Simulation summary

Zr4PtGa (I422), Hf substituting for Zr, 1 in 16 | rev-vdW-DF2 (remark: doubtful: it includes the strain energy of another functional's geometry) | substitution energy: 0.05 eV
Si5CGe4 (P1), Sb substituting for Ge (site 4 of 4), 1 in 12 | HSE06 | substitution energy: 1.09 eV